DFT results

According to transition-state theory on rev-vdW-DF2//r²SCAN+rVV10 (no better than guessing on published processes), the initial uptake of tetrakis(dimethylamido)hafnium after the inhibitor (dimethylamino)trimethylsilane (100 Pa; a layer with a one-molecule gap in each cell wherever it stays) on clean (111) surface of platinum in comparison with amorphous HfO₂ bearing 6.7 OH per square nanometer (p_precursor = 10 Pa) (remark: this method missed its lab check on sticking probabilities; first steps on ideal surfaces, not a film's selectivity; one patch of a glass that a learned potential made; this approach missed its lab check on selectivity; uptake on HfO2 is rough; uptake on Pt(111) may be too high) has an orders of magnitude by which uptake on Pt(111) is faster than on HfO₂ at 150 °C of 3.1 and an orders of magnitude by which uptake on Pt(111) is faster than on HfO₂ at 250 °C of 4.3.